DFT results

cubic Na3SbSe4 (I-43m) by G0W0 with spin-orbit coupling -> calculated band gap E<sub>g</sub> 2.48 eV